{"formula": "cubic IrAl", "sg": "Pm-3m", "case": "interstitial sulfur (S_i) diffusion, at the top of the highest barrier on the 3D diffusion pathway, 4 Al and 2 Ir neighboring S", "xc": "r2SCAN", "remark": "the real crystal is probably full of vacancies, unlike this ideal one", "lower S vibrational frequency ħω normal to the jump path in a rigid host lattice [meV]": 60, "higher S vibrational frequency ħω normal to the jump path in a rigid host lattice [meV]": 76}
{"formula": "cubic nickel monoaluminide", "sg": "Pm-3m", "case": "interstitial sulfur (S_i) diffusion, at the top of the highest barrier on the 3D diffusion pathway, 2 Ni and 3 Al neighboring S", "xc": "r2SCAN", "lower S vibrational frequency ħω normal to the jump path in a rigid host lattice [meV]": 55, "higher S vibrational frequency ħω normal to the jump path in a rigid host lattice [meV]": 56}
{"formula": "orthorhombic nickel monosilicide", "sg": "Pnma", "case": "bound S–vacancy pair, with the vacancy on the Si site,, S coordination: 6 Ni + 2 Si", "xc": "r2SCAN", "smallest ħω of the three localized S modes in a rigid host lattice [meV]": 29, "intermediate ħω of the three localized S modes in a rigid host lattice [meV]": 34, "highest S vibrational frequency ħω in the rigid-lattice approximation [meV]": 40}
{"formula": "Pd", "sg": "Fm-3m", "case": "S migration by the interstitial mechanism, at the highest saddle for diffusion in three dimensions, S next to 4 Pd", "xc": "r2SCAN", "remark": "run without spin, though r2SCAN would give the crystal moments", "lower S vibrational frequency ħω normal to the jump path in a rigid host lattice [meV]": 59, "higher S vibrational frequency ħω normal to the jump path in a rigid host lattice [meV]": 59}
{"formula": "W", "sg": "Im-3m", "case": "S migration by the interstitial mechanism, at the highest saddle for diffusion in three dimensions, S next to 6 W", "xc": "r2SCAN", "lower S vibrational frequency ħω normal to the jump path in a rigid host lattice [meV]": 51, "higher S vibrational frequency ħω normal to the jump path in a rigid host lattice [meV]": 79}
{"formula": "CoAl", "sg": "Pm-3m", "case": "interstitial S, most stable site, S next to 4 Co and 2 Al", "xc": "r2SCAN", "remark": "run without spin, though r2SCAN would give the crystal moments", "smallest ħω of the three localized S modes in a rigid host lattice [meV]": 44, "intermediate ħω of the three localized S modes in a rigid host lattice [meV]": 59, "highest S vibrational frequency ħω in the rigid-lattice approximation [meV]": 65}
{"formula": "cubic ruthenium monoaluminide", "sg": "Pm-3m", "case": "interstitial sulfur (S_i) diffusion, at the energy maximum along the 3D migration pathway, 4 Ru and 3 Al around S, host Ru pushed off regular sites", "xc": "r2SCAN", "lower S vibrational frequency ħω normal to the jump path in a rigid host lattice [meV]": 45, "higher S vibrational frequency ħω normal to the jump path in a rigid host lattice [meV]": 69}